DFT results

Compound & Space group & Theory & Result & experimental value \\
\hline
tetragonal Hf3Nb2O10 & I4/mmm, No. 139 & MACE-MPA-0 (machine-learned potential) & C44 50.05 GPa; Poisson's ratio from the Hill-averaged bulk and shear moduli 0.340; longitudinal wave velocity of the polycrystalline aggregate 6.639 km/s; aggregate shear-wave velocity VS 3.271 km/s; elastic Debye temperature θD 494.7 K & - \\
face-centered cubic gold & - & r²SCAN & C44 28.84 GPa; Poisson's ratio from the Hill-averaged bulk and shear moduli 0.438; longitudinal wave velocity of the polycrystalline aggregate 3.138 km/s; aggregate shear-wave velocity VS 1.044 km/s; elastic Debye temperature θD 135.5 K & C44 = 42.3 GPa (single crystal, 298 K), Poisson's ratio = 0.42 (fcc, as drawn), longitudinal speed of sound = 3280 m/s, or 3.28 km/s (fcc, 293 K), transverse speed of sound = 1200 m/s (293 K, hard-drawn), Debye temperature = 170 K (fcc) \\
rhombohedral Zn2ZrGeO6 & R3, No. 146 & SevenNet-l3i5 (machine-learned potential) & C44 73.69 GPa & - \\
tetragonal InGa2P3 & I-4m2, No. 119 & GFN1-xTB (tight binding) & C44 45.12 GPa; Poisson's ratio from the Hill-averaged bulk and shear moduli 0.292; empirically estimated Vickers hardness 5.273 GPa; longitudinal wave velocity of the polycrystalline aggregate 5.380 km/s; aggregate shear-wave velocity VS 2.918 km/s; elastic Debye temperature θD 338.8 K & - \\
rhombohedral SnCdZn4O6 & R3, No. 146 & CHGNet 0.3.0 (machine-learned potential) & C44 17.33 GPa; Poisson's ratio from the Hill-averaged bulk and shear moduli 0.382; longitudinal wave velocity of the polycrystalline aggregate 4.517 km/s; aggregate shear-wave velocity VS 1.975 km/s; elastic Debye temperature θD 275.9 K & - \\
rhombohedral AgCuAl2 & R3m, No. 160 & PET-OMat-S (machine-learned potential) & C44 49.12 GPa; Poisson's ratio from the Hill-averaged bulk and shear moduli 0.308; longitudinal wave velocity of the polycrystalline aggregate 5.165 km/s; aggregate shear-wave velocity VS 2.720 km/s; elastic Debye temperature θD 363.1 K & - \\
Cd5SeTe4 & R3m & Stillinger-Weber (force field) & C44 19.68 GPa; Poisson's ratio from the Hill-averaged bulk and shear moduli 0.292; longitudinal wave velocity of the polycrystalline aggregate 3.539 km/s; aggregate shear-wave velocity VS 1.917 km/s; elastic Debye temperature θD 199.3 K & - \\
Cs2AgScCl6 & P4/mmm & PBEsol & C44 9.60 GPa; Poisson's ratio from the Hill-averaged bulk and shear moduli 0.265; longitudinal wave velocity of the polycrystalline aggregate 3.312 km/s; aggregate shear-wave velocity VS 1.874 km/s; elastic Debye temperature θD 203.6 K & - \\